Calculated properties

With transition-state theory on optB88-vdW//r2SCAN+rVV10 (no better than guessing on published processes), we obtain for the initial uptake of tricarbonyl(trimethylenemethane)ruthenium after the inhibitor bis(dimethylamino)dimethylsilane (100 Pa; a layer with a one-molecule gap in each cell wherever it stays, which leaves SiOCH with none) on Cu2O(100) with 5.6 bridging OH per nm² (a model of copper's native oxide) versus methylated amorphous SiO2 (a model of SiOCH), with 2.8 Si-CH3 and 1.4 OH per nm² (precursor at 10 Pa) (remark: r2SCAN+rVV10 missed its lab check on sticking probabilities; first steps on ideal surfaces, not a film's selectivity; one patch of a glass that a learned potential made; the limits are for a further step that takes 1 s or no time; the slab may have a lower form; this approach missed its lab check on selectivity; uptake on SiOCH may be too low; uptake on oxidised Cu is rough) a lower limit of log10 of the uptake rate on oxidized Cu over that on SiOCH at 150 °C of -2.9, a lower limit of log10 of the uptake rate on oxidized Cu over that on SiOCH at 250 °C of -2.4, a lower limit of log10 of the uptake rate on oxidized Cu over that on SiOCH at 350 °C of -2.0, an upper limit of log10 of the uptake rate on oxidised Cu over that on SiOCH at 150 °C of 2.9, an upper limit of log10 of the uptake rate on oxidised Cu over that on SiOCH at 250 °C of 3.8 and an upper limit of log10 of the uptake rate on oxidised Cu over that on SiOCH at 350 °C of 5.3.